DFT results

Formula, Space group, Case, Method, Remark, Result
Pt2SSe2Te, P21, "sheet, 4 layers", r²SCAN+rVV10, -, conduction-band effective mass 0.76 mₑ
trigonal Al3InP2Sb2, P3m1, "neutral Al monovacancy (V_Al) (next to 4 Sb), 32-atom cell", LDA, doubtful, net spin magnetic moment per cell 0.208 μB; largest single-site spin moment (m_max) 0.024 μB
tetragonal CoFe4Zr5, P4/mmm, "(110)-oriented surface, 4.4 Å film", r2SCAN, -, surface formation energy 1.72 J m⁻²
NaBa2Ta3O9, P-3m1, "neutral Ba interstitial, 30-atom cell, from the pure elements", rev-vdW-DF2, doubtful: it includes the strain energy of another functional's geometry, defect formation enthalpy ΔHf 9.89 eV
orthorhombic WCr2MnO8, Cmmm, "neutral O monovacancy (V_O) (next to 2 Cr and 1 Mn), 24-atom cell, from the pure elements", PBEsol, not the ground state, defect formation enthalpy ΔHf 4.02 eV
trigonal RhSrO6At, P312, "neutral Sr interstitial (Sr_i), 27-atom cell, from the pure elements", HSE06, doubtful: it includes the strain energy of another functional's geometry, defect formation enthalpy ΔHf -2.51 eV
trigonal Sn4Nb2S6Se5Cl, P3m1, far pair, LDA, "doubtful: the average over energy may be far from the value at the Fermi level itself, and can even change the other way", DOS near EF (about ±0.4 eV) 0.198 states/eV per atom
tetragonal Ni5Fe, P4/mmm, -, EAM (force field), -, cell volume per atom 10.7 A^3/atom
SrPd2InSn, -, "(100) film, about 9 Å thick (on the ordered crystal's own axes), with Si for the outermost Sn", vdW-DF2, -, work function Φ 3.99 eV
Mg3La3Au2In, P-62m, "(10-10) surface, 13.1 Å film", HSE06, -, DOS near EF (about ±0.2 eV) 0.618 states/eV per atom
trigonal Ag3Pd2Mg4, P-3m1, "(10-10)-oriented surface, 7.8 Å film", HSE06, doubtful: it includes the strain energy of another functional's geometry, surface formation energy 1.13 J m⁻²
In2ZnPdPt2Hf3, -, "(010) surface slab, about 13 Å thick ({10-10} on the underlying hexagonal axes), with Cd for the outermost In", vdW-DF-cx, -, work function Φ 3.90 eV
Si4CGe3, P3m1, "(11-20) surface, 3.7 Å film", r²SCAN+rVV10, doubtful: it includes the strain energy of another functional's geometry, surface formation energy 0.73 J m⁻²
quadruple perovskite Cu3Ru4LaO12, -, "N-on-O substitution (N_O), 1 in 24", SG4, -, DOS near EF (about ±0.4 eV) 0.724 states/eV per atom
Li7TaO6, R3, "Zn substituting for Li (site 2 of 3), 1 in 14", r2SCAN, -, calculated largest eigenvalue gap in the neighborhood of the Fermi level 3.124 eV; calculated HOMO-LUMO gap 0.815 eV
cubic Pa3P4, I-43d, "Se-on-P substitution (Se_P), 1 in 16", PBEsol, -, DOS near EF (about ±0.4 eV) 1.331 states/eV per atom
monoclinic ZnHgCdS3, P21, "In-on-Hg substitution (In_Hg), 1 in 6", r2SCAN, -, calculated largest eigenvalue gap in the neighborhood of the Fermi level 1.233 eV; calculated HOMO-LUMO gap 0.000 eV
orthorhombic Al4NiCu3Rh4, Amm2, -, r2SCAN, -, cell volume per atom 15.5 A^3/atom
cubic PtRhV6, Pm-3, "Ir-on-Rh substitution (Ir_Rh), 1 in 4", r²SCAN+SOC, -, DOS near EF (about ±0.4 eV) 1.009 states/eV per atom
trigonal TaSi2, P3112, "Ti-on-Si substitution (Ti_Si), 1 in 18", PBEsol, -, energy of substitution 1.08 eV
tetragonal Ag3PdSr2Sb4, P-4m2, "neutral Pd monovacancy (V_Pd), 40-atom cell", r²SCAN+SOC, -, DOS near EF (about ±0.4 eV) 0.379 states/eV per atom
BaIn4Ga3, P4/mmm, "neutral Ga-on-In antisite, 32-atom cell, from the pure elements", r²SCAN+D4+SOC, doubtful: it includes the strain energy of another functional's geometry, defect formation enthalpy ΔHf 0.15 eV
triclinic KH4MnO2Cl3, P-1, "S-on-O substitution (S_O) (site 2 of 2), 1 in 8", HSE06, -, calculated largest eigenvalue gap in the neighborhood of the Fermi level 4.864 eV; calculated HOMO-LUMO gap 4.864 eV; net spin magnetic moment per cell 20 μB; largest single-site spin moment (m_max) 4.435 μB
tetragonal AlPd3, I4/mcm, "(101)-oriented surface, 6.7 Å film", r2SCAN, -, avg. NN distance rNN 2.496 angstrom; slab thickness d between the centres of the outermost atoms 4.671 angstrom; closest atom–atom distance 2.468 angstrom
tetragonal TlRbClBr, P4/mmm, "neutral Tl monovacancy (V_Tl), 32-atom cell, from the pure elements", HSE06, doubtful: it includes the strain energy of another functional's geometry, defect formation enthalpy ΔHf 2.59 eV
InGaS2, P63mc, "sheet, 1 layer", rev-vdW-DF2, -, calculated Eg 1.88 eV
tetragonal Al3Co, P42/mnm, "(100)-oriented surface, 15.5 Å film", PBEsol, -, DOS near EF (about ±0.2 eV) 0.447 states/eV per atom
rhombohedral Au2MgCa, R-3m, "(11-20)-oriented surface, 11.6 Å film", r2SCAN, -, DOS near EF (about ±0.2 eV) 0.369 states/eV per atom
orthorhombic CuCaO2, Cmmm, "(110)-oriented surface, 18.9 Å film", r2SCAN, -, surface formation energy 1.32 J m⁻²
cubic Co3V, Pm-3m, "As-on-Co substitution (As_Co), 1 in 24", PBEsol, -, energy of substitution -0.34 eV
tetragonal PdKCsH2, I4mm, "(110)-oriented surface, 9.0 Å film", HSE06, -, slab thickness d between the centres of the outermost atoms 6.814 angstrom; closest atom–atom distance 1.684 angstrom
rhombohedral CuCs5Sb2, R-3m, "(11-20)-oriented surface, 9.5 Å film", r²SCAN+rVV10, -, IP 2.24 eV